Cs2GeCl6, (111) film, about 11 Å thick, with Cu for the outermost Cs by LDA -> ionization potential 6.94 eV